Relaxed structures from a DFT study of SiF4 adsorbed on Si-terminated IrSi(011) (axes b < a < c) precovered with 5.1 Cl per nm²

They can include metastable forms and reference structures, such as a clean host or a free molecule. Learned potentials proposed many of the starting structures, and made any amorphous part.

A slab (Cl8F4Ir48Si49), relaxed in rev-vdW-DF2 with the first 48 atoms held:
109
Lattice="13.176 0 0 -5.5698 11.9409 0 0 0 27.5" pbc="T T F"
Si 6.923 2.416 6
Si -0.296 2.818 6
Si 2.237 5.401 6
Si 8.194 5.803 6
Si -2.449 8.386 6
Si 3.507 8.788 6
Si 6.04 11.371 6
Si -1.179 11.774 6
Ir 0.398 0.6 6.788
Ir 4.62 2.107 6.788
Ir 8.888 3.585 6.788
Ir -0.066 5.092 6.788
Ir 4.201 6.571 6.788
Ir 8.423 8.078 6.788
Ir -0.485 9.556 6.788
Ir 3.737 11.063 6.788
Ir 6.696 0.194 7.05
Ir 10.963 1.672 7.05
Ir 2.009 3.179 7.05
Ir 6.277 4.657 7.05
Ir -2.677 6.164 7.05
Ir 1.59 7.643 7.05
Ir 5.812 9.15 7.05
Ir -3.096 10.628 7.05
Si 2.703 0.961 7.837
Si 8.66 1.364 7.837
Si 11.193 3.947 7.837
Si 3.973 4.349 7.837
Si 6.506 6.932 7.837
Si -0.713 7.334 7.837
Si 1.82 9.917 7.837
Si 7.777 10.319 7.837
Si 12.434 0.724 8.916
Si 5.215 1.126 8.916
Si 7.747 3.709 8.916
Si 0.528 4.111 8.916
Si 3.061 6.694 8.916
Si 9.018 7.096 8.916
Si -1.625 9.68 8.916
Si 4.331 10.082 8.916
Ir 10.131 0.415 9.704
Ir 1.222 1.894 9.704
Ir 5.444 3.401 9.704
Ir 9.712 4.879 9.704
Ir 0.758 6.386 9.704
Ir 5.025 7.864 9.704
Ir -3.929 9.371 9.704
Ir 0.339 10.849 9.704
Ir 7.51 1.504 9.882
Ir -1.369 2.965 9.883
Ir 2.825 4.49 9.884
Ir 7.118 5.948 9.883
Ir -1.863 7.475 9.881
Ir 2.433 8.935 9.885
Ir 6.627 10.461 9.882
Ir -2.253 11.919 9.882
Si 3.498 2.276 10.715
Si 9.512 2.641 10.714
Si -1.176 5.254 10.716
Si 4.816 5.631 10.727
Si 7.303 8.245 10.71
Si 0.142 8.61 10.715
Si 2.621 11.227 10.715
Si -4.551 11.6 10.716
Si 0.147 2.116 11.93
Si 6.097 2.511 11.92
Si 8.63 5.089 11.922
Si 1.416 5.5 11.937
Si 3.942 8.076 11.934
Si -3.277 8.489 11.921
Si -0.74 11.068 11.924
Si 5.215 11.469 11.928
Ir 6.864 0.286 12.502
Ir 10.98 1.864 12.504
Ir 2.181 3.278 12.518
Ir 6.295 4.847 12.503
Ir -2.515 6.258 12.484
Ir 1.597 7.829 12.518
Ir 5.979 9.241 12.503
Ir -3.083 10.823 12.506
Ir 4.173 1.325 12.72
Ir 8.37 2.848 12.724
Ir -0.511 4.319 12.741
Ir 7.981 7.297 12.716
Ir -1.007 8.829 12.718
Ir 3.291 10.281 12.727
Ir 7.488 11.811 12.73
Ir 3.693 5.838 12.756
Si 9.078 0.632 13.59
Si 1.867 1.034 13.595
Si 4.408 3.607 13.588
Si 10.352 4.015 13.589
Si -0.321 6.614 13.592
Si 5.685 7.002 13.596
Si 8.192 9.589 13.587
Si 0.982 9.985 13.594
Cl 9.338 0.558 15.639
Cl 1.702 1.249 15.643
Cl 4.791 3.424 15.618
Cl 10.145 4.21 15.634
Cl 8.482 9.522 15.631
Cl 0.811 10.191 15.642
Cl -0.363 6.675 15.661
Cl 5.647 7.188 15.655
F 2.707 5.93 15.897
Si 2.498 5.65 17.436
F 1.584 4.382 17.613
F 3.888 5.398 18.128
F 1.819 6.899 18.11

A slab (Cl8F4Ir48Si49), relaxed in rev-vdW-DF2 with the first 48 atoms held:
109
Lattice="13.176 0 0 -5.5698 11.9409 0 0 0 27.5" pbc="T T F"
Si 6.923 2.416 6
Si -0.296 2.818 6
Si 2.237 5.401 6
Si 8.194 5.803 6
Si -2.449 8.386 6
Si 3.507 8.788 6
Si 6.04 11.371 6
Si -1.179 11.774 6
Ir 0.398 0.6 6.788
Ir 4.62 2.107 6.788
Ir 8.888 3.585 6.788
Ir -0.066 5.092 6.788
Ir 4.201 6.571 6.788
Ir 8.423 8.078 6.788
Ir -0.485 9.556 6.788
Ir 3.737 11.063 6.788
Ir 6.696 0.194 7.05
Ir 10.963 1.672 7.05
Ir 2.009 3.179 7.05
Ir 6.277 4.657 7.05
Ir -2.677 6.164 7.05
Ir 1.59 7.643 7.05
Ir 5.812 9.15 7.05
Ir -3.096 10.628 7.05
Si 2.703 0.961 7.837
Si 8.66 1.364 7.837
Si 11.193 3.947 7.837
Si 3.973 4.349 7.837
Si 6.506 6.932 7.837
Si -0.713 7.334 7.837
Si 1.82 9.917 7.837
Si 7.777 10.319 7.837
Si 12.434 0.724 8.916
Si 5.215 1.126 8.916
Si 7.747 3.709 8.916
Si 0.528 4.111 8.916
Si 3.061 6.694 8.916
Si 9.018 7.096 8.916
Si -1.625 9.68 8.916
Si 4.331 10.082 8.916
Ir 10.131 0.415 9.704
Ir 1.222 1.894 9.704
Ir 5.444 3.401 9.704
Ir 9.712 4.879 9.704
Ir 0.758 6.386 9.704
Ir 5.025 7.864 9.704
Ir -3.929 9.371 9.704
Ir 0.339 10.849 9.704
Ir 7.511 1.505 9.883
Ir -1.37 2.964 9.886
Ir 2.824 4.49 9.884
Ir 7.12 5.949 9.882
Ir -1.863 7.474 9.881
Ir 2.433 8.935 9.883
Ir 6.628 10.461 9.884
Ir -2.254 11.919 9.882
Si 3.499 2.276 10.711
Si 9.516 2.638 10.72
Si -1.18 5.255 10.719
Si 4.822 5.629 10.714
Si 7.303 8.245 10.714
Si 0.139 8.611 10.714
Si 2.622 11.227 10.716
Si -4.556 11.602 10.72
Si 0.137 2.111 11.938
Si 6.099 2.515 11.922
Si 8.63 5.097 11.919
Si 1.406 5.492 11.932
Si 3.945 8.08 11.928
Si -3.28 8.483 11.922
Si -0.737 11.061 11.923
Si 5.217 11.477 11.933
Ir 6.864 0.287 12.501
Ir 10.973 1.867 12.53
Ir 2.172 3.263 12.512
Ir 6.289 4.851 12.5
Ir -2.511 6.264 12.496
Ir 1.604 7.829 12.504
Ir 5.979 9.248 12.506
Ir -3.08 10.814 12.49
Ir 4.182 1.326 12.712
Ir 8.366 2.853 12.722
Ir -0.521 4.314 12.741
Ir 3.681 5.835 12.726
Ir 7.974 7.298 12.725
Ir -1.004 8.82 12.725
Ir 3.292 10.284 12.73
Ir 7.493 11.811 12.748
Si 9.069 0.635 13.591
Si 1.887 1.017 13.593
Si 4.389 3.616 13.587
Si 10.335 4.035 13.591
Si -0.297 6.605 13.594
Si 5.666 7.002 13.59
Si 8.195 9.586 13.593
Si 0.983 9.982 13.588
Cl 4.685 3.552 15.631
Cl 9.984 4.38 15.602
Cl -0.061 6.525 15.646
Cl 5.493 7.208 15.639
Cl 8.461 9.496 15.638
Cl 0.792 10.185 15.636
Cl 9.238 0.58 15.655
Cl 2.008 1.066 15.66
F -0.901 2.246 15.992
F 12.252 0.103 17.418
Si 12.221 1.675 17.461
F 10.899 2.156 18.167
F 0.279 2.21 18.277

A slab (Cl8F4Ir48Si49), relaxed in rev-vdW-DF2 with the first 48 atoms held:
109
Lattice="13.176 0 0 -5.5698 11.9409 0 0 0 27.5" pbc="T T F"
Si 6.923 2.416 6
Si -0.296 2.818 6
Si 2.237 5.401 6
Si 8.194 5.803 6
Si -2.449 8.386 6
Si 3.507 8.788 6
Si 6.04 11.371 6
Si -1.179 11.774 6
Ir 0.398 0.6 6.788
Ir 4.62 2.107 6.788
Ir 8.888 3.585 6.788
Ir -0.066 5.092 6.788
Ir 4.201 6.571 6.788
Ir 8.423 8.078 6.788
Ir -0.485 9.556 6.788
Ir 3.737 11.063 6.788
Ir 6.696 0.194 7.05
Ir 10.963 1.672 7.05
Ir 2.009 3.179 7.05
Ir 6.277 4.657 7.05
Ir -2.677 6.164 7.05
Ir 1.59 7.643 7.05
Ir 5.812 9.15 7.05
Ir -3.096 10.628 7.05
Si 2.703 0.961 7.837
Si 8.66 1.364 7.837
Si 11.193 3.947 7.837
Si 3.973 4.349 7.837
Si 6.506 6.932 7.837
Si -0.713 7.334 7.837
Si 1.82 9.917 7.837
Si 7.777 10.319 7.837
Si 12.434 0.724 8.916
Si 5.215 1.126 8.916
Si 7.747 3.709 8.916
Si 0.528 4.111 8.916
Si 3.061 6.694 8.916
Si 9.018 7.096 8.916
Si -1.625 9.68 8.916
Si 4.331 10.082 8.916
Ir 10.131 0.415 9.704
Ir 1.222 1.894 9.704
Ir 5.444 3.401 9.704
Ir 9.712 4.879 9.704
Ir 0.758 6.386 9.704
Ir 5.025 7.864 9.704
Ir -3.929 9.371 9.704
Ir 0.339 10.849 9.704
Ir 7.511 1.504 9.886
Ir -1.371 2.964 9.881
Ir 2.823 4.489 9.882
Ir 7.12 5.949 9.884
Ir -1.863 7.475 9.883
Ir 2.433 8.935 9.883
Ir 6.626 10.46 9.882
Ir -2.252 11.921 9.884
Si 3.509 2.269 10.72
Si 9.506 2.645 10.719
Si -1.186 5.258 10.714
Si 4.828 5.625 10.711
Si 7.308 8.242 10.714
Si 0.135 8.615 10.715
Si 2.613 11.232 10.72
Si -4.547 11.597 10.714
Si 0.143 2.106 11.923
Si 6.1 2.509 11.938
Si 8.627 5.089 11.932
Si 1.405 5.5 11.923
Si 3.946 8.084 11.922
Si -3.276 8.484 11.928
Si -0.736 11.072 11.933
Si 5.216 11.468 11.919
Ir 6.867 0.285 12.53
Ir 10.983 1.865 12.496
Ir 2.171 3.273 12.491
Ir 6.283 4.841 12.512
Ir -2.514 6.255 12.504
Ir 1.603 7.834 12.501
Ir 5.983 9.243 12.5
Ir -3.078 10.82 12.506
Ir 4.174 1.335 12.748
Ir 8.375 2.845 12.741
Ir -0.513 4.311 12.725
Ir 3.679 5.843 12.712
Ir 7.976 7.296 12.726
Ir -1.003 8.823 12.729
Ir 3.294 10.281 12.722
Ir 7.489 11.805 12.725
Si 9.102 0.624 13.591
Si 1.861 1.031 13.593
Si 4.369 3.632 13.593
Si 10.357 4.016 13.594
Si -0.3 6.603 13.589
Si 5.667 6.998 13.588
Si 8.195 9.587 13.591
Si 0.987 9.979 13.591
Cl 9.561 0.453 15.602
Cl 1.669 1.234 15.639
Cl 10.184 4.197 15.646
Cl -0.036 6.515 15.636
Cl 5.484 7.24 15.631
Cl 8.455 9.518 15.639
Cl 4.363 3.763 15.66
Cl 0.866 10.105 15.655
F 6.646 1.605 15.986
F 4.721 0.69 17.429
Si 6.161 1.322 17.459
F 7.157 0.327 18.163
F 6.133 2.67 18.271

A slab (Cl8F4Ir48Si49), relaxed in rev-vdW-DF2 with the first 48 atoms held:
109
Lattice="13.176 0 0 -5.5698 11.9409 0 0 0 27.5" pbc="T T F"
Si 6.923 2.416 6
Si -0.296 2.818 6
Si 2.237 5.401 6
Si 8.194 5.803 6
Si -2.449 8.386 6
Si 3.507 8.788 6
Si 6.04 11.371 6
Si -1.179 11.774 6
Ir 0.398 0.6 6.788
Ir 4.62 2.107 6.788
Ir 8.888 3.585 6.788
Ir -0.066 5.092 6.788
Ir 4.201 6.571 6.788
Ir 8.423 8.078 6.788
Ir -0.485 9.556 6.788
Ir 3.737 11.063 6.788
Ir 6.696 0.194 7.05
Ir 10.963 1.672 7.05
Ir 2.009 3.179 7.05
Ir 6.277 4.657 7.05
Ir -2.677 6.164 7.05
Ir 1.59 7.643 7.05
Ir 5.812 9.15 7.05
Ir -3.096 10.628 7.05
Si 2.703 0.961 7.837
Si 8.66 1.364 7.837
Si 11.193 3.947 7.837
Si 3.973 4.349 7.837
Si 6.506 6.932 7.837
Si -0.713 7.334 7.837
Si 1.82 9.917 7.837
Si 7.777 10.319 7.837
Si 12.434 0.724 8.916
Si 5.215 1.126 8.916
Si 7.747 3.709 8.916
Si 0.528 4.111 8.916
Si 3.061 6.694 8.916
Si 9.018 7.096 8.916
Si -1.625 9.68 8.916
Si 4.331 10.082 8.916
Ir 10.131 0.415 9.704
Ir 1.222 1.894 9.704
Ir 5.444 3.401 9.704
Ir 9.712 4.879 9.704
Ir 0.758 6.386 9.704
Ir 5.025 7.864 9.704
Ir -3.929 9.371 9.704
Ir 0.339 10.849 9.704
Ir 7.511 1.504 9.885
Ir -1.372 2.963 9.883
Ir 2.824 4.489 9.881
Ir 7.12 5.949 9.885
Ir -1.863 7.475 9.882
Ir 2.433 8.934 9.882
Ir 6.626 10.459 9.881
Ir -2.253 11.92 9.883
Si 3.51 2.269 10.716
Si 9.502 2.645 10.726
Si -1.186 5.259 10.711
Si 4.829 5.625 10.714
Si 7.308 8.241 10.714
Si 0.136 8.615 10.717
Si 2.614 11.232 10.716
Si -4.547 11.596 10.713
Si 0.141 2.104 11.922
Si 6.102 2.513 11.938
Si 8.626 5.089 11.933
Si 1.407 5.503 11.922
Si 3.946 8.081 11.923
Si -3.276 8.483 11.928
Si -0.736 11.072 11.931
Si 5.214 11.466 11.918
Ir 6.869 0.29 12.522
Ir 10.982 1.862 12.501
Ir 2.171 3.272 12.485
Ir 6.283 4.841 12.518
Ir -2.513 6.255 12.502
Ir 1.602 7.836 12.506
Ir 5.981 9.241 12.499
Ir -3.079 10.819 12.504
Ir 4.175 1.334 12.743
Ir -0.51 4.311 12.718
Ir 3.678 5.842 12.715
Ir 7.976 7.295 12.727
Ir -1.003 8.825 12.73
Ir 3.29 10.278 12.718
Ir 7.487 11.802 12.724
Ir 8.378 2.849 12.755
Si 9.101 0.617 13.591
Si 1.862 1.029 13.589
Si 4.366 3.63 13.592
Si 10.366 4.017 13.591
Si -0.3 6.603 13.587
Si 5.667 6.999 13.592
Si 8.194 9.586 13.59
Si 0.984 9.987 13.594
Cl 9.538 0.41 15.604
Cl 1.655 1.225 15.635
Cl -0.021 6.533 15.633
Cl 5.484 7.223 15.636
Cl 8.451 9.512 15.638
Cl 0.826 10.198 15.645
Cl 4.318 3.705 15.662
Cl 10.283 4.209 15.652
F 7.284 2.607 15.895
Si 7.308 3.092 17.397
F 7.236 4.663 17.443
F 8.632 2.605 18.094
F 6.079 2.477 18.164

A slab (Cl8F4Ir48Si49), relaxed in rev-vdW-DF2 with the first 48 atoms held:
109
Lattice="13.176 0 0 -5.5698 11.9409 0 0 0 27.5" pbc="T T F"
Si 6.923 2.416 6
Si -0.296 2.818 6
Si 2.237 5.401 6
Si 8.194 5.803 6
Si -2.449 8.386 6
Si 3.507 8.788 6
Si 6.04 11.371 6
Si -1.179 11.774 6
Ir 0.398 0.6 6.788
Ir 4.62 2.107 6.788
Ir 8.888 3.585 6.788
Ir -0.066 5.092 6.788
Ir 4.201 6.571 6.788
Ir 8.423 8.078 6.788
Ir -0.485 9.556 6.788
Ir 3.737 11.063 6.788
Ir 6.696 0.194 7.05
Ir 10.963 1.672 7.05
Ir 2.009 3.179 7.05
Ir 6.277 4.657 7.05
Ir -2.677 6.164 7.05
Ir 1.59 7.643 7.05
Ir 5.812 9.15 7.05
Ir -3.096 10.628 7.05
Si 2.703 0.961 7.837
Si 8.66 1.364 7.837
Si 11.193 3.947 7.837
Si 3.973 4.349 7.837
Si 6.506 6.932 7.837
Si -0.713 7.334 7.837
Si 1.82 9.917 7.837
Si 7.777 10.319 7.837
Si 12.434 0.724 8.916
Si 5.215 1.126 8.916
Si 7.747 3.709 8.916
Si 0.528 4.111 8.916
Si 3.061 6.694 8.916
Si 9.018 7.096 8.916
Si -1.625 9.68 8.916
Si 4.331 10.082 8.916
Ir 10.131 0.415 9.704
Ir 1.222 1.894 9.704
Ir 5.444 3.401 9.704
Ir 9.712 4.879 9.704
Ir 0.758 6.386 9.704
Ir 5.025 7.864 9.704
Ir -3.929 9.371 9.704
Ir 0.339 10.849 9.704
Ir 7.51 1.504 9.881
Ir -1.37 2.964 9.885
Ir 2.824 4.49 9.882
Ir 7.12 5.949 9.882
Ir -1.863 7.474 9.882
Ir 2.434 8.935 9.883
Ir 6.628 10.46 9.884
Ir -2.255 11.918 9.883
Si 3.5 2.274 10.71
Si 9.515 2.64 10.715
Si -1.182 5.257 10.715
Si 4.822 5.629 10.716
Si 7.302 8.246 10.715
Si 0.139 8.611 10.713
Si 2.627 11.224 10.715
Si -4.558 11.601 10.727
Si 0.138 2.105 11.934
Si 6.096 2.518 11.921
Si 8.633 5.097 11.924
Si 1.411 5.498 11.928
Si 3.95 8.085 11.93
Si -3.276 8.481 11.92
Si -0.743 11.059 11.922
Si 5.219 11.47 11.937
Ir 6.857 0.287 12.484
Ir 10.97 1.858 12.518
Ir 2.175 3.27 12.503
Ir 6.29 4.852 12.505
Ir -2.509 6.256 12.502
Ir 1.607 7.834 12.503
Ir 5.984 9.248 12.518
Ir -3.079 10.817 12.502
Ir 4.178 1.326 12.715
Ir 8.366 2.858 12.718
Ir -0.513 4.31 12.727
Ir 3.684 5.84 12.73
Ir 7.976 7.295 12.72
Ir -1.003 8.817 12.724
Ir 3.292 10.289 12.74
Ir 7.496 11.809 12.756
Si 9.052 0.642 13.591
Si 1.882 1.031 13.596
Si 4.389 3.618 13.586
Si 10.354 4.014 13.593
Si -0.295 6.602 13.59
Si 5.669 7.003 13.594
Si 8.21 9.577 13.588
Si 0.979 9.985 13.588
Cl 4.68 3.551 15.631
Cl 10.184 4.22 15.642
Cl -0.036 6.528 15.639
Cl 5.505 7.218 15.643
Cl 8.591 9.395 15.618
Cl 0.771 10.18 15.634
Cl 9.011 0.702 15.661
Cl 1.849 1.214 15.655
F 6.516 11.919 15.904
Si 6.302 11.604 17.436
F 5.407 10.319 17.582
F 11.169 0.888 18.13
F 7.692 11.362 18.132
